Computed values

formula & symmetry & case & method & remark & result \\
\hline
a shorted capacitor of polar (Pca21) Hf0.5Zr0.5O2 (001) between W-ended WN(0001) electrodes & - & 8 cation planes thick, ordered alloy, NiAs-type WN strained to fit the film, abrupt single-domain model, polarization counted from cubic fluorite & LDA on r²SCAN+rVV10 geometries & the same calculation in r2SCAN+rVV10 missed its lab check; the electrode is strained by up to 7.2%; sensitive to spin; includes any change in the interface's bonding & n-type Schottky barrier for P away from the electrode relative to P toward it -0.15 eV \\
a-InZnO (In:Zn = 2:1) & - & In atom (bonded to 6 O; 3.80 Å from the defect) (the lower in coupling of 2 such) at an O vacancy holding one H (charge +1; as H on metal; the missing O was bonded to 3 In; nearest metals In at 2.0 Å, In at 2.3 Å, In at 3.4 Å, In at 3.6 Å and In at 3.8 Å) & HSE06 on r²SCAN geometries & such values missed their lab check, which had only other elements; a learned potential made the glass & C_Q (e²qQ/h) of ¹¹⁵In -128 MHz \\
zinc-blende AlP & - & platinum on the aluminum site & DD-RSH-CAM & - & shortest Pt–P bond length, q = -1 2.34 Å; displacement of Pt from the lattice site in charge state -1 0.19 Å; shortest Pt–P bond length, q = -2 2.35 Å; displacement of Pt from the lattice site in charge state -2 0.09 Å \\
pristine (0001) facet of Ru & - & ordered monolayer of the phosphonic acid C6H2F5O3P (R-PO(OH)2 → RPO3H* + ½ H2, R = pentafluorophenyl), 3.17 molecules per nm², 2 per cell & r²SCAN+rVV10 on rev-vdW-DF2 geometries & not checked against measurements & energy of reaction per attached molecule starting from the unfunctionalised substrate and the gas (negative if downhill) -2.89 eV; work function of the unfunctionalized surface 5.16 eV \\
La_Sr-doped cubic SrTiO3 (Pm-3m) at 6.25% Sr-site occupancy (1.0×10^21 cm^-3) & - & periodic array of neutral dopants, at the undoped r2SCAN lattice, no spin-orbit coupling & r²SCAN & the same calculation in HSE06 missed its lab check; forms that distort the whole host were lower & calculated change in E_g with doping (host-like valence edge to host-like conduction edge) 0.116 eV \\
a-InGaO (In:Ga = 1:1) & - & H atom (neighbours In at 1.73 Å (which has 4 O); nearest O at 2.60 and 2.72 Å) at an O vacancy holding two H (charge 0; as two H on metals; the missing O was bonded to 2 In and 1 Ga; nearest metals Ga at 1.7 Å, In at 2.2 Å, In at 2.2 Å, In at 3.6 Å and Ga at 3.7 Å) & r²SCAN & such values missed their lab check, which had only other elements; a learned potential made the glass & ²H quadrupolar coupling constant (C_Q) 0.059 MHz; quadrupolar asymmetry parameter η_Q 0.14 \\
In2O3 with an amorphous structure & - & reaction In-O + H2S → In-SH + H-O of one molecule with one In-O bond, at one 2.36 Å bond picked for a low transition state, with the attacked In bonded to 6 O, and the leaving O to 4 In at angles of 93°, 93° and 134° to the bond, in the product & r²SCAN+rVV10 & a learned potential made the glass; other bonds change too; the molecule falls apart with no barrier & net atomic charge on the attacked In (Bader) 1.86 e; Bader charge of the leaving oxygen -1.29 e; Bader charge q of the S from the incoming molecule -0.56 e; net Bader charge on the transferring H 0.59 e \\
GaP & - & defect pair of a phosphorus monovacancy and magnesium on the gallium site, charge +2, atom: Ga with 3 P at 2.29 to 2.30 Å, 2.9 Å from the defect & PBEsol ΔSCF on r²SCAN geometries & such values missed their lab check, which had only other elements; one k-point can split like atoms by about 0.3 eV; less sure, as charge may have moved towards the hole & Ga 2p core-level shift (CLS) referenced to the ideal bulk crystal 1.03 eV \\
GaN & - & defect pair of magnesium on the gallium site and lithium on the gallium site, net spin 1 μB at charge 0 and 2 μB at charge -1, in a metastable form at charge -1 & DD-r²SCAN & such barriers missed their lab check, and real ones can be far lower & classical electron capture barrier at charge 0 from the configuration coordinate diagram 0.03 eV; non-radiative electron-capture barrier by Marcus theory, starting from charge state 0 0.02 eV; Marcus activation energy for hole capture by the defect in charge state -1 0.79 eV \\
the reaction AlH3Cl* → AlH2Cl* + H* on Al-terminated Ni2Al3(10-11) & - & - & optB88-vdW//rev-vdW-DF2 & the same calculation in rev-vdW-DF2 missed its lab check & barrier height from the adsorbed reactant to the transition state 0.38 eV \\
N_O-H complex near the a-HfO2/a-InGa3Zn2O8 interface & - & 0.6 Å into the amorphous InGa3Zn2O8 from interface 1 & r²SCAN & one site in one model; shallow levels aren't counted; the passivant doesn't stay bonded at the defect; includes a wider rearrangement of the stack; a more oxidized form may be more stable & lowest-formation-energy charge state with the Fermi level at the valence band edge of amorphous InGa3Zn2O8 6 e; stable charge state at the CBM of amorphous InGa3Zn2O8 0.00 e \\
Si-O bond breaking by HF2⁻(aq) in SiO2 modeled as a Si(OSiH3)F2-OSiH3 cluster & - & 4 further explicit waters, etchant at 1 mol/L, associative path & PBE0-D3(BJ)/SMD//B3LYP-D4 & this method missed its lab check & relative free energy of the product complex (PC) at 25 °C, with the sum of the isolated reactants set to zero 0.3 kJ mol⁻¹ \\
Bi monomer at a close-packed step on Cu(100) & - & - & transition-state theory on r²SCAN+rVV10 & this method missed its lab check on barriers & on-terrace surface-diffusion hopping rate per path at 25 °C 950 s⁻¹; on-terrace surface-diffusion hopping rate per path at 100 °C 69000 s⁻¹; on-terrace surface-diffusion hopping rate per path at 250 °C 9e+06 s⁻¹; on-terrace surface-diffusion hopping rate per path at 400 °C 1.3e+08 s⁻¹ \\
ordered Ga0.75Al0.25P & P-43m, no. 215 & iron at an interstitial site, an ordered alloy & r²SCAN with HSE06 band edges & a lower state may be missing & ZPL energy for hole capture by the 0 charge state 1.43 eV; d_FC (hole capture, initial charge state 0) 0.30 eV; full width at half maximum of the emission band at 300 K for hole capture at charge 0 0.30 eV \\
ordered Hf0.5Zr0.5O2 & Pc, no. 7 & nitrogen at an interstitial site, net spin 0 μB at charge -1 and 1 μB at charge -2 & r²SCAN & one charge is never the lowest (negative U); this method missed its lab check & ε(−1/−2) − E_v 3.27 eV; E_c − ε(−1/−2) 1.20 eV \\
gas-phase dissociation Co(acac)(C4H6)⁻ → Co(C4H6) + acac⁻ & - & acac: acetylacetonato, ligand: butadiene & ωB97M-V//ωB97X-D3(BJ) & not checked against measurements; a ground state's spin is unsure & D(0 K) 2.22 eV \\
Rh & Fm-3m, no. 225 & Be impurity & RPBE on r²SCAN geometries & the same calculation in r2SCAN missed its lab check on differences between solutes & Q_vac (equilibrium, from the most stable site) 2.80 eV \\
cation-anion co-doped m-ZrO2 (P21/c), Sc on 6.25% of cation sites, H on 3.12% of anion sites & - & stress-free, one quasi-random Zr30Sc2O62H2 cell & r²SCAN+rVV10 & - & mean atomic charge of Sc from Bader analysis 2.11 e; mean atomic charge of Zr from Bader analysis 2.68 e; mean atomic charge of O from Bader analysis -1.34 e; mean atomic charge of H from Bader analysis -0.63 e \\
single Si vacancy in the near-interface region of SiO2 on (111)-oriented Si & - & 0.9 Å into the Si from interface 1, at a site bonded to 1 O + 3 Si & TASK & one site in one model; includes a wider rearrangement of the stack; the carrier is trapped on other atoms nearby; its rebonding leaves an atom further out short of a bond; a broken-symmetry spin state; the same calculation in HSE06 missed its lab check & thermodynamic charge-state transition energy (0/-1) from the top of the silicon valence band 0.69 eV \\
ferroelectric Pca2_1 Hf0.5Zr0.5O2(001) film sandwiched between O-terminated RuO2(100) electrodes under short-circuit conditions & - & 8 cation planes thick, ordered alloy, rutile RuO2 strained to fit the film, abrupt single-domain model, polarization counted from cubic fluorite, with 1/2 O removed and 1/2 F added for each outermost cation at its top interface, polarized toward the top interface, at the interface that the polarization points away from & r²SCAN+rVV10 & not checked against measurements; an electrode reconstructed; the film reconstructed here & 2D density of Hf(film)···Ru(electrode) close contacts 6.3 per nm²; smallest interatomic separation between film-side Hf and electrode-side Ru 3.06 Å; mean interfacial bond length between film Hf and electrode Ru 3.21 Å \\
intermediate complex in the ligand exchange WH3(O)Cl + BH3 → WH4(O) + BH2Cl in the gas phase & - & singlet, with both the old and the new bonds & PBE0-D3(BJ)//ωB97X-D3(BJ) & not checked against measurements & ΔH_298 with respect to the isolated reactants -110.1 kJ mol⁻¹ \\
[MoO(H2PO4)(OH)2(H2O)2] dissolved in water & - & distorted octahedral, doublet, ligand bound by 1 phosphoryl O, protonated at phosphoryl O ×2; ligand, in any protonation state: phosphate & ωB97M-V/SMD//B3LYP-D4 with no outer waters & - & highest occupied molecular orbital (HOMO) energy -9.204 eV; LUMO level (possibly a diffuse orbital) -0.253 eV; solvation energy ΔE_solv in implicit solvent -206.5 kJ mol⁻¹; dipole moment 15.94 D \\
transition structure for the gas-phase insertion reaction between MoO2Br2 and SiHCl to give MoO2(SiHBrCl)Br & - & singlet path, step 2 of 2 & ωB97X-D3(BJ) & - & imaginary frequency magnitude 27 cm^-1; total Hirshfeld charge of the reactant 1 fragment -0.10 e \\
LaF3(0001) & - & ligand transfer F* + Al(C2H5)3 → C2H5* + AlF(C2H5)2, which hands C2H5 to a top La atom (originally bonded to 9 F), 1.33 nm² cell & transition-state theory on ωB97M-V//r²SCAN+rVV10 & r2SCAN+rVV10 missed its lab check on barriers; a higher saddle may lie on the way; a lower path may exist; the products lie above the transition state & lg(k/s⁻¹) at 150 °C, reactant already adsorbed -6.5; lg(k/s⁻¹) at 250 °C, reactant already adsorbed -2.9; lg(k/s⁻¹) at 350 °C, reactant already adsorbed -0.4 \\
polar orthorhombic (Pca21) Hf0.5Zr0.5O2 with Cr on 12.5% of the cation sites and compensating vacancies on 3.12% of the O sites & - & stress-free, one quasi-random Hf14Zr14Cr4O62 cell, uniform polarization reversal with the polar and spacer layers swapping roles & GGA-PBEsol & not checked against measurements & ferroelectric switching barrier 25.3 meV per formula unit; ΔE between final and initial polarization states, E_final − E_initial, with dopants kept on their original sites -1.0 meV per formula unit; ferroelectric polarization P_s along c, half of the total reversal 2P_s 40.0 μC cm⁻² \\
polar Pca2₁ phase of ZrO2 with 3.12 cat.% Ba and 6.25 cat.% Nb & - & stress-free, one quasi-random Zr29Nb2BaO64 cell, uniform polarization reversal with the polar and spacer layers swapping roles & HSE06 on r²SCAN+rVV10 geometries & - & calculated band gap E_g (at the transition state) 4.73 eV \\
a-InZnO (In:Zn = 1:1) & - & Zn atom (bonded to 4 O; 3.54 Å from the defect) at an O vacancy holding one H (charge +1; as H on metal; the missing O was bonded to 1 In and 3 Zn; nearest metals Zn at 2.0 Å, In at 2.2 Å, Zn at 2.3 Å, In at 3.0 Å and Zn at 3.1 Å) & LAK on r²SCAN geometries & such values missed their lab check; a learned potential made the glass; includes a lasting rearrangement of the glass & QCC C_Q for Zn-67 -31.0 MHz \\
monoclinic HfO2 & - & defect pair of hydrogen at an interstitial site and barium on the hafnium site, net spin 0 μB at charge +1 and 1 μB at charge 0 & HISS & a lower electronic state was found; one charge is never the lowest (negative U); such values missed their lab check & Franck–Condon energy E_FC in final charge state +1, from the ground-state geometry of initial charge state 0 2.81 eV; Huang–Rhys factor on the q = +1 potential energy surface, starting from the q = 0 structure 54; effective phonon energy at charge +1, +1/0 configuration coordinate 50 meV; Franck–Condon energy E_FC in final charge state 0, from the ground-state geometry of initial charge state +1 4.41 eV; Huang–Rhys factor on the q = 0 potential energy surface, starting from the q = +1 structure 130; effective phonon energy at charge 0, +1/0 configuration coordinate 32 meV \\
bilayer of GaSe-type In2SeTe (Se-In-In-Te from the bottom) in AbbA CbbC stacking & - & sites lettered from the bottom, anions in capitals & rev-vdW-DF2 with spin-orbit coupling & not checked against measurements & zone-center VBM energy with the top-side vacuum level set to zero -5.035 eV; fraction of the VBM state localized on layer 1 from the bottom 99 %; fraction of the VBM state localized on layer 2 from the bottom 1 %; CBM energy at the Γ point referenced to the top-surface vacuum level -4.525 eV; layer-resolved CBM weight (layer 1, numbered bottom to top) 37 %; layer-resolved CBM weight (layer 2, numbered bottom to top) 63 % \\
amorphous In-Ga-Zn oxide (In:Ga:Zn = 1:3:6) & - & Zn atom (bonded to 5 O; 2.70 Å from the defect) at an O vacancy with one H 2.9 Å away (charge -1; as H on metal; the missing O was bonded to 1 Ga and 2 Zn; the metals nearest to the vacant site are Ga at 1.5 Å, Zn at 1.7 Å, Zn at 1.8 Å, Zn at 2.7 Å and Ga at 3.3 Å) & HSE06 on r²SCAN geometries & such values missed their lab check; a learned potential made the glass; metals trap two of the electrons, and in HSE06 such forms are almost never as stable as charge +1 & QCC C_Q for Zn-67 19.6 MHz \\
GaAs & - & platinum on the gallium site, charge +1, no free-carrier scattering, 1e20 defects/cm³ & PBEsol (partly with r²SCAN force constants) + T-matrix and Boltzmann transport & the same calculation in r2SCAN missed its lab check on dopants that give free carriers; the defect's scattering is probably a little low; rough, as its electronic state depends on the k-points; the force constants are rough; sensitive to a small gap between the defect's levels & lattice contribution to thermal conductivity at 300 K including boundary scattering with L_b = 20 nm 4.20 W m-1 K-1; lattice contribution to thermal conductivity at 300 K including boundary scattering with L_b = 100 nm 6.84 W m-1 K-1; lattice contribution to thermal conductivity at 300 K including boundary scattering with L_b = 1000 nm 9.38 W m-1 K-1 \\
a 4-atom Ir cluster on fluorinated α-Al2O3(0001), with 15.3 bridging F per nm² & - & unreacted with the surface & HSE06+D3(BJ)//r²SCAN+rVV10 & the same calculation in r2SCAN+rVV10 missed its lab check & total energy difference, heaped or upright configuration minus flat-lying configuration 0.03 eV \\